DFT results

Crystal  Space group  System  Functional  Remark  Result
cubic yttrium oxide  -  aluminum atom occupying an yttrium lattice site (Al_{Y}), charge +2, spin 1, on the Y site with 6 O at a mean 2.28 Å, about C2 symmetry, nucleus: Y with 6 O at 2.21 to 2.37 Å, 2.32 Å from the atom with the most spin, mean of 2 alike  r²SCAN on HSE06 geometries  -  net spin on the atom (in its Voronoi cell) -0.007 electrons
β-Si3N4  P63/m  Tc on Si's site, charge 0, spin 1/2, about Cs symmetry, nucleus: Si with 4 N at 1.71 to 1.75 Å, 3.01 Å from the atom with the most spin, mean of 2 alike  r²SCAN on HSE06 geometries  -  net spin on the atom (in its Voronoi cell) 0.003 electrons
monoclinic hafnium oxide  P2_1/c  selenium atom occupying an oxygen lattice site (Se_{O}), charge -1, spin 1/2, on the O site with 3 Hf at a mean 2.08 Å, about C1 symmetry, nucleus: Hf with 7 O at 2.05 to 2.27 Å, 3.09 Å from the atom with the most spin  PBEsol on HSE06 geometries  -  net spin on the atom (in its Voronoi cell) 0.151 electrons
4H-silicon carbide  -  iridium interstitial (Ir_{i}), 4H polytype, charge +2, spin 1/2, about Cs symmetry, nucleus: Si with 4 C at 1.76 to 2.04 Å and 1 Ir at 2.18 Å, 2.18 Å from the atom with the most spin  PBEsol on HSE06 geometries  this charge is never the stable one; sensitive to the k-mesh  net spin on the atom (in its Voronoi cell) 0.035 electrons
β-gallium oxide  C2/m  complex formed by a zinc atom occupying a gallium lattice site and an iron atom occupying a gallium lattice site (Zn_{Ga}–Fe_{Ga}), charge +2, spin 3, on the Ga site with 4 O at a mean 1.84 Å and the Ga site with 6 O at a mean 2.00 Å, about C1 symmetry, nucleus: Fe with 6 O at 1.78 to 2.16 Å, part of the defect and with the most spin  DD-PBE0 on HSE06 geometries  the ground state is unsure  net spin on the atom (in its Voronoi cell) 3.629 electrons
zinc-blende gallium arsenide  F-43m  complex formed by a hydrogen interstitial and a tin atom occupying a gallium lattice site (H_{i}–Sn_{Ga}), charge +1, spin 1/2, about C3v symmetry, nucleus: Ga with 4 As at 2.45 to 2.47 Å, 4.09 Å from the atom with the most spin, mean of 3 alike  DFT-HSE06  this charge is never the stable one  net spin on the atom (in its Voronoi cell) 0.018 electrons; net s spin on the atom (in its PAW sphere) 0.002 electrons; net p spin on the atom (in its PAW sphere) 0.011 electrons; net d spin on the atom (in its PAW sphere) 0.004 electrons
ordered Hf0.5Zr0.5O2  Pc  complex formed by a vacancy on the oxygen sublattice and a gallium atom occupying a hafnium lattice site (V_{O}–Ga_{Hf}), polar orthorhombic phase, Hf and Zr in alternate (001) planes, charge +2, spin 1/2, on the O site with 2 Hf and 1 Zr at a mean 2.11 Å, about C1 symmetry, nucleus: Hf with 7 O at 2.01 to 2.41 Å, 2.41 Å from the atom with the most spin  PBEsol on HSE06 geometries  -  net spin on the atom (in its Voronoi cell) -0.007 electrons
silicon-I  -  complex formed by platinum at a substitutional site and indium at a substitutional site (Pt_{Si}–In_{Si}), charge 0, spin 1/2, about Cs symmetry, nucleus: Si with 4 Si at 2.36 Å, 7.85 Å from the atom with the most spin, mean of 2 alike  r²SCAN on HSE06 geometries  -  net spin on the atom (in its Voronoi cell) 0.018 electrons
hexagonal La2O3  P-3m1  Cr on La's site, charge +1, spin 1, about C3v symmetry, nucleus: La with 7 O at 2.33 to 2.69 Å, 3.38 Å from the atom with the most spin, mean of 3 alike  PBEsol on HSE06 geometries  -  net spin on the atom (in its Voronoi cell) 0.007 electrons
zinc-blende indium phosphide  -  complex formed by a hydrogen interstitial and a nitrogen atom occupying a phosphorus lattice site (H_{i}–N_{P}), charge 0, spin 1/2, about C3v symmetry, nucleus: P with 4 In at 2.56 to 2.59 Å, 4.92 Å from the atom with the most spin, mean of 6 alike  PBEsol on HSE06 geometries  -  net spin on the atom (in its Voronoi cell) 0.008 electrons
antiferrodistortive strontium titanate  -  platinum atom occupying a titanium lattice site (Pt_{Ti}), charge +1, spin 1/2, about C1 symmetry, nucleus: Ti with 6 O at 1.84 to 2.07 Å, 3.98 Å from the atom with the most spin  PBEsol on HSE06 geometries  some of the distortion may be the host's own  net spin on the atom (in its Voronoi cell) -0.003 electrons
zinc-blende gallium phosphide  F-43m  complex formed by a hydrogen interstitial and an oxygen atom occupying a phosphorus lattice site (H_{i}–O_{P}), charge +1, spin 1/2, about Cs symmetry, nucleus: P with 4 Ga at 2.33 to 2.36 Å, 2.33 Å from the atom with the most spin, mean of 2 alike  DD-PBE0 on HSE06 geometries  this charge is never the stable one  net spin on the atom (in its Voronoi cell) 0.050 electrons
wurtzite GaN  P63mc  Ca on Ga's site next to interstitial F, charge -1, spin 1/2, about C1 symmetry, nucleus: F with 3 Ga at 2.00 to 2.19 Å, 1 Ca at 2.19 Å and 1 N at 2.25 Å, part of the defect, 2.25 Å from the atom with the most spin  PBEsol on HSE06 geometries  -  net spin on the atom (in its Voronoi cell) 0.046 electrons
anatase TiO2  I41/amd  Ni on Ti's site, charge -2, spin 1, about D2d symmetry, nucleus: Ni with 6 O at 2.01 to 2.09 Å, part of the defect and with the most spin  r²SCAN on HSE06 geometries  -  net spin on the atom (in its Voronoi cell) 1.667 electrons
hafnium silicate  I4_1/amd  complex formed by a vacancy on the oxygen sublattice and a lanthanum atom occupying a hafnium lattice site (V_{O}–La_{Hf}), charge -2, spin 1/2, about Cs symmetry, nucleus: La with 7 O at 2.32 to 2.62 Å, part of the defect, 3.41 Å from the atom with the most spin  PBEsol on HSE06 geometries  -  net spin on the atom (in its Voronoi cell) 0.186 electrons
α-Al2O3  R-3c  Hf on Al's site next to Si on Al's site, charge +1, spin 1/2, about C3 symmetry, nucleus: Hf with 6 O at 2.04 to 2.07 Å, part of the defect, 2.7 Å from the atom with the most spin  DD-PBE0 on HSE06 geometries  this charge is never the stable one  net spin on the atom (in its Voronoi cell) 0.116 electrons
MgO  Fm-3m  N on O's site next to a vacancy of O, charge +2, spin 1/2, about C2 symmetry, nucleus: Mg with 5 O at 2.08 to 2.13 Å and 1 N at 2.22 Å, 2.22 Å from the atom with the most spin, mean of 2 alike  PBEsol on HSE06 geometries  -  net spin on the atom (in its Voronoi cell) -0.003 electrons
m-zirconia  -  complex formed by a silicon atom occupying a zirconium lattice site and a nitrogen atom occupying an oxygen lattice site (Si_{Zr}–N_{O}), charge +2, spin 1/2, on the O site with 3 Zr at a mean 2.09 Å, about C1 symmetry, nucleus: O with 3 Zr at 2.05 to 2.15 Å, 2.69 Å from the atom with the most spin  r²SCAN on HSE06 geometries  -  net spin on the atom (in its Voronoi cell) 0.012 electrons
diamond-cubic germanium  Fd-3m  niobium at a substitutional site (Nb_{Ge}), at the measured lattice, charge -1, spin 1, about Td symmetry, nucleus: Nb with 4 Ge at 2.53 Å, part of the defect and with the most spin  DD-PBE0 on HSE06 geometries  -  net spin on the atom (in its Voronoi cell) 1.499 electrons
zinc-blende Si0.5Ge0.5  F-43m  palladium atom occupying a silicon lattice site (Pd_{Si}), an ordered alloy, charge +1, spin 1/2, about C3v symmetry, nucleus: Ge with 4 Si at 2.40 Å, 3.86 Å from the atom with the most spin, mean of 3 alike  DD-PBE0 on HSE06 geometries  sensitive to the k-mesh  net spin on the atom (in its Voronoi cell) 0.029 electrons
wurtzite AlN  P63mc  Ca on Al's site next to Sc on Al's site, charge +1, spin 1, about Cs symmetry, nucleus: Sc with 4 N at 2.02 to 2.08 Å, part of the defect, 4.7 Å from the atom with the most spin  DD-PBE0 on HSE06 geometries  -  net spin on the atom (in its Voronoi cell) 0.000 electrons
rutile tin dioxide  P4_2/mnm  ruthenium atom occupying a tin lattice site (Ru_{Sn}), charge 0, spin 1, about D2h symmetry, nucleus: Sn with 6 O at 2.06 to 2.07 Å, 3.7 Å from the atom with the most spin, mean of 4 alike  r²SCAN on HSE06 geometries  -  net spin on the atom (in its Voronoi cell) 0.000 electrons
α-quartz silica  P3_221  technetium atom occupying a silicon lattice site (Tc_{Si}), charge +1, spin 1, about C2 symmetry, nucleus: Si with 4 O at 1.59 to 1.66 Å, 3.23 Å from the atom with the most spin, mean of 2 alike  DD-PBE0 on HSE06 geometries  -  net spin on the atom (in its Voronoi cell) 0.006 electrons